First-principles data

SnMg3Se4 in No. 123 by DFT-PBEsol -> atomic volume 22 Å3/atom
Na2RhO2F in P-3m1 by r2SCAN+D3(BJ) -> atomic volume 11 Å3/atom